First-principles data

Task: estimate the r2SCAN meta-GGA result for a Zr dopant on a Ga site in GaN (charge +1) (remark: such values missed their lab check, which had only other elements).
Answer: initial-state Ga 2p binding-energy shift from the perfect crystal (mean over 6 atoms 3.2 Å from the defect's centre) 0.47 eV and initial-state Ga 2p binding-energy shift from the perfect crystal (mean over 6 atoms 3.3 Å from the defect's centre) 0.47 eV

Task: estimate the r2SCAN meta-GGA result for a F dopant on an O site complexed with a C dopant on an O site in monoclinic Ga₂O₃ (charge +1, on the O site with 3 Ga at 1.84 to 1.94 Å) (remark: such values missed their lab check, which had only other elements).
Answer: initial-state Ga 2p binding-energy shift from the perfect crystal (one atom 4.0 Å from the defect's centre) 0.78 eV and initial-state Ga 2p binding-energy shift from the perfect crystal (one atom 4.6 Å from the defect's centre) 0.55 eV